## Ag2ZnSnTe4 (I-4)
r2SCAN+rVV10 results
298 K rms displacement ⟨u_c²⟩^(1/2) of silver atoms: 0.178 Å
root-mean-square displacement of silver perpendicular to the c axis at 298 K: 0.179 Å
298 K rms displacement ⟨u_c²⟩^(1/2) of zinc atoms: 0.141 Å
root-mean-square displacement of zinc perpendicular to the c axis at 298 K: 0.148 Å
298 K rms displacement ⟨u_c²⟩^(1/2) of tin atoms: 0.116 Å
root-mean-square displacement of tin perpendicular to the c axis at 298 K: 0.123 Å

## BaGaGeNSr (P2₁/m, #11)
r2SCAN+rVV10 results
r.m.s. amplitude of vibration of nitrogen parallel to the a axis at 298 K: 0.094 Å
rms displacement of N along the b axis at 298 K: 0.108 Å
298 K rms displacement ⟨u_c²⟩^(1/2) of nitrogen atoms: 0.117 Å

## NS₃Y₃ (Pnma, #62)
DFT-r2SCAN results
r.m.s. amplitude of vibration of yttrium parallel to the a axis at 298 K: 0.083 Å
rms displacement of Y along the b axis at 298 K: 0.075 Å
298 K rms displacement ⟨u_c²⟩^(1/2) of yttrium atoms: 0.085 Å
r.m.s. amplitude of vibration of nitrogen parallel to the a axis at 298 K: 0.084 Å
rms displacement of N along the b axis at 298 K: 0.079 Å
298 K rms displacement ⟨u_c²⟩^(1/2) of nitrogen atoms: 0.078 Å

## HoPt₂In intermetallic (P6₃/mmc, #194)
DFT-r2SCAN results
298 K rms displacement ⟨u_c²⟩^(1/2) of holmium atoms: 0.075 Å
root-mean-square displacement of holmium perpendicular to the c axis at 298 K: 0.082 Å
298 K rms displacement ⟨u_c²⟩^(1/2) of platinum atoms: 0.084 Å
root-mean-square displacement of platinum perpendicular to the c axis at 298 K: 0.083 Å
298 K rms displacement ⟨u_c²⟩^(1/2) of indium atoms: 0.105 Å
root-mean-square displacement of indium perpendicular to the c axis at 298 K: 0.077 Å

## Sm2NiMnO6 (P21/c)
r2SCAN+U results
r.m.s. amplitude of vibration of manganese parallel to the a axis at 298 K: 0.054 Å
rms displacement of Mn along the b axis at 298 K: 0.054 Å
298 K rms displacement ⟨u_c²⟩^(1/2) of manganese atoms: 0.053 Å
r.m.s. amplitude of vibration of oxygen parallel to the a axis at 298 K: 0.074 Å
rms displacement of O along the b axis at 298 K: 0.075 Å
298 K rms displacement ⟨u_c²⟩^(1/2) of oxygen atoms: 0.074 Å

## CuPt₂F₁₂ (copper platinum fluoride) (P1̄, #2)
r2SCAN+rVV10 results
r.m.s. amplitude of vibration of copper parallel to the a axis at 298 K: 0.089 Å
rms displacement of Cu along the b axis at 298 K: 0.083 Å
298 K rms displacement ⟨u_c²⟩^(1/2) of copper atoms: 0.091 Å
r.m.s. amplitude of vibration of platinum parallel to the a axis at 298 K: 0.091 Å
rms displacement of Pt along the b axis at 298 K: 0.086 Å
298 K rms displacement ⟨u_c²⟩^(1/2) of platinum atoms: 0.088 Å

## Ba₃Sr₂CaO₆ (barium strontium calcium oxide) (C2/m, #12)
DFT-r2SCAN results
r.m.s. amplitude of vibration of calcium parallel to the a axis at 298 K: 0.098 Å
rms displacement of Ca along the b axis at 298 K: 0.097 Å
298 K rms displacement ⟨u_c²⟩^(1/2) of calcium atoms: 0.090 Å
r.m.s. amplitude of vibration of oxygen parallel to the a axis at 298 K: 0.102 Å
rms displacement of O along the b axis at 298 K: 0.102 Å
298 K rms displacement ⟨u_c²⟩^(1/2) of oxygen atoms: 0.102 Å

## PSY (Pnma, #62)
DFT-r2SCAN results
r.m.s. amplitude of vibration of yttrium parallel to the a axis at 298 K: 0.071 Å
rms displacement of Y along the b axis at 298 K: 0.070 Å
298 K rms displacement ⟨u_c²⟩^(1/2) of yttrium atoms: 0.082 Å
r.m.s. amplitude of vibration of phosphorus parallel to the a axis at 298 K: 0.084 Å
rms displacement of P along the b axis at 298 K: 0.082 Å
298 K rms displacement ⟨u_c²⟩^(1/2) of phosphorus atoms: 0.081 Å

## orthorhombic barium orthosilicate (Pnma, #62)
DFT-r2SCAN results
r.m.s. amplitude of vibration of oxygen parallel to the a axis at 298 K: 0.104 Å
rms displacement of O along the b axis at 298 K: 0.118 Å
298 K rms displacement ⟨u_c²⟩^(1/2) of oxygen atoms: 0.118 Å

## Ba2YAlO5 (P21/c)
DFT-r2SCAN results
r.m.s. amplitude of vibration of barium parallel to the a axis at 298 K: 0.085 Å
rms displacement of Ba along the b axis at 298 K: 0.099 Å
298 K rms displacement ⟨u_c²⟩^(1/2) of barium atoms: 0.093 Å
r.m.s. amplitude of vibration of yttrium parallel to the a axis at 298 K: 0.081 Å
rms displacement of Y along the b axis at 298 K: 0.062 Å
298 K rms displacement ⟨u_c²⟩^(1/2) of yttrium atoms: 0.069 Å

## InS (Pnnm)
DFT-r2SCAN results
r.m.s. amplitude of vibration of indium parallel to the a axis at 298 K: 0.135 Å
rms displacement of In along the b axis at 298 K: 0.100 Å
298 K rms displacement ⟨u_c²⟩^(1/2) of indium atoms: 0.111 Å
r.m.s. amplitude of vibration of sulfur parallel to the a axis at 298 K: 0.127 Å
rms displacement of S along the b axis at 298 K: 0.101 Å
298 K rms displacement ⟨u_c²⟩^(1/2) of sulfur atoms: 0.105 Å

## ScWN₃ (scandium tungsten nitride) (P2₁/m, #11)
DFT-r2SCAN results
r.m.s. amplitude of vibration of scandium parallel to the a axis at 298 K: 0.070 Å
rms displacement of Sc along the b axis at 298 K: 0.063 Å
298 K rms displacement ⟨u_c²⟩^(1/2) of scandium atoms: 0.078 Å
r.m.s. amplitude of vibration of tungsten parallel to the a axis at 298 K: 0.066 Å
rms displacement of W along the b axis at 298 K: 0.051 Å
298 K rms displacement ⟨u_c²⟩^(1/2) of tungsten atoms: 0.070 Å